First-principles data

At the r2SCAN meta-GGA level, LiCaAuGe (F-43m) shows a formation energy of -0.5 eV per atom.

At the DFT (PBE) level, Co2SnGeTe2 (P21) shows a formation energy of -0.2 eV per atom.

According to r2SCAN+rVV10, cubic AlF3 has a formation energy of -3.9 eV per atom. Measurements on AlF3 (α, R-3c) find a formation enthalpy of -1511.1 kJ/mol (298 K).

According to HSE06 hybrid DFT, RaBaTh2O6 (Pmn21) has a formation energy of -3.4 eV per atom.

According to r2SCAN meta-GGA, Co7PdN2 (P4/mmm) has a formation energy of 0.0 eV per atom.

At the r2SCAN meta-GGA level, CoSnF7 (Cmcm) shows a formation energy of -2.4 eV per atom.

At the r2SCAN meta-GGA level, NaCuSe (P63/mmc) shows a formation energy of -0.7 eV per atom.

At the r2SCAN meta-GGA level, YNi (Pm-3m) shows a formation energy of -0.3 eV per atom.

According to r2SCAN meta-GGA, NaCo2S2 (I4/mmm) has a formation energy of -0.6 eV per atom.

According to r2SCAN meta-GGA, ScMn2Ga3 (P4/mmm) has a formation energy of -0.3 eV per atom.

According to r2SCAN+U, AgNiMn3O8 (R-3m) has a formation energy of -1.5 eV per atom.

According to r2SCAN meta-GGA, Mg2MnRh5B2 (P4/mbm) has a formation energy of -0.6 eV per atom.

At the r2SCAN meta-GGA level, TlPaF6 (P2/m) shows a formation energy of -3.6 eV per atom.

According to HSE06 hybrid DFT, Cs2HfF6 (P-3m1) has a formation energy of -3.6 eV per atom.

According to DFT (PBE), Cs3ScBr4Cl2 (C2/c) has a formation energy of -1.9 eV per atom.

According to r2SCAN+D4, Al2NbO5F (C2/m) has a formation energy of -3.2 eV per atom.

According to r2SCAN meta-GGA, CsScTeS (Pnma) has a formation energy of -1.7 eV per atom.

According to r2SCAN meta-GGA, LuW (Pm-3m) has a formation energy of 0.8 eV per atom.

At the r2SCAN+rVV10 level, FeMoBr6 (Cc) shows a formation energy of -0.7 eV per atom.

According to r2SCAN+rVV10, LuInS2 (R-3m) has a formation energy of -1.6 eV per atom.

At the r2SCAN+U level, NaYVO4 (P4/nmm) shows a formation energy of -2.9 eV per atom.

At the r2SCAN+D3 level, NaOH (Imm2) shows a formation energy of -1.4 eV per atom. When NaOH (Cmcm) is measured, the formation enthalpy is -425.8 kJ/mol, or -1.471 eV/atom (298 K).

According to r2SCAN meta-GGA, Y4Ni4Si7 (Cmcm) has a formation energy of -0.9 eV per atom.

According to r2SCAN meta-GGA, cubic MoO3 has a formation energy of -2.0 eV per atom. Experiment gives MoO3 (orthorhombic MoO3 type, Pnma) a formation enthalpy of -180.3 kcal/mol (298 K).